Calculations on a-Ta0.41Zr0.35Ti0.24Ox with r2SCAN with HSE06's shift (remark: a learned potential made the glass) yield a theoretical E_Tauc of 4.313 eV and an index of refraction (n) for 633 nm light of 2.210.
Calculations on amorphous Zr0.51P0.2Ta0.19Cu0.1 alloy with r2SCAN (remark: a learned potential made the glass; this method failed its lab check) yield a total thermal conductivity k (600 K) of 8.38 W m-1 K-1.
Calculations on amorphous Fe0.44Co0.36B0.2 alloy with r2SCAN (remark: a learned potential made the glass) yield a mass density (ρ) of 7.77 g/cm³.
Calculations on amorphous Si53Mg30Sc17 oxide with HSE06 (remark: a learned potential made the glass) yield a theoretical band gap including tail states of 5.661 eV.
With r2SCAN with HSE06's shift, we obtain for a-Hf0.48Al0.4Zr0.12Ox (remark: a learned potential made the glass) a theoretical E_Tauc of 5.612 eV and an index of refraction (n) for 633 nm light of 1.977.
Calculations on a-Ta0.51Si0.34Hf0.15Ox with r2SCAN+rVV10 (remark: a learned potential made the glass; this method failed its lab check; its conductivities tend to be low) yield a thermal conductivity (Allen-Feldman, 100 K) of 0.346 W m-1 K-1, a thermal conductivity (Allen-Feldman, 150 K) of 0.455 W m-1 K-1, a thermal conductivity (Allen-Feldman, 200 K) of 0.530 W m-1 K-1, a thermal conductivity (Allen-Feldman, 250 K) of 0.586 W m-1 K-1, a thermal conductivity (Allen-Feldman, 400 K) of 0.689 W m-1 K-1 and a thermal conductivity (Allen-Feldman, 500 K) of 0.726 W m-1 K-1.
Calculations on C on the O site in amorphous tantalum-oxygen (28.6 at.% Ta and 71.4 at.% O) (arithmetic mean over sites) with HSE06 (remark: this method missed its lab check; a learned potential made the glass; only 3 of 6 sites gave a value) yield an ε_vert(+2→+1) − E_VBM of 4.41 eV and a vertical (Franck–Condon) +2 → +1 transition level below the CBM of 0.52 eV.
Calculations on amorphous Si91Mg9 oxynitride with 16% N with r2SCAN (remark: a learned potential made the glass) yield a formation energy per atom of -2.541 eV per atom.
Calculations on a-Se0.68S0.25Ge0.07 with r2SCAN (remark: a learned potential made the glass) yield a static dielectric constant ε0 of 6.939.
Calculations on a-Se0.37S0.29Ge0.18In0.16 with r2SCAN+rVV10 (remark: a learned potential made the glass; its conductivities tend to be high) yield a minimum thermal conductivity at 300 K (Cahill-Pohl model) of 0.33 W m-1 K-1, a Cahill–Pohl κ_min in the high-temperature limit of 0.33 W m-1 K-1, a longitudinal acoustic (LA) sound velocity vLA of 2.62 km/s and a shear wave velocity of 1.45 km/s.
Calculations on a-S0.58Si0.42 with r2SCAN+rVV10 (remark: a learned potential made the glass; this method failed its lab check; its conductivities tend to be low) yield a thermal conductivity (Allen-Feldman, 100 K) of 0.189 W m-1 K-1, a thermal conductivity (Allen-Feldman, 150 K) of 0.226 W m-1 K-1, a thermal conductivity (Allen-Feldman, 200 K) of 0.248 W m-1 K-1, a thermal conductivity (Allen-Feldman, 250 K) of 0.263 W m-1 K-1, a thermal conductivity (Allen-Feldman, 400 K) of 0.284 W m-1 K-1 and a thermal conductivity (Allen-Feldman, 500 K) of 0.290 W m-1 K-1.
With r2SCAN+rVV10, we obtain for amorphous In72Mg28 oxide (remark: a learned potential made the glass) a mean Born charge of In of 3.17 e, a mean Born charge of Mg of 2.05 e and a mean Born charge of O of -2.10 e.